crystal, symmetry, system, functional, result
Rb5AgAs2, R-3m, "(11-20) surface, 8.9 Å film", DFT-LDA, work function 2.8 eV
PdAu3Al, C2/m, -, SevenNet-0 (machine-learned potential), volume 17 Å³/atom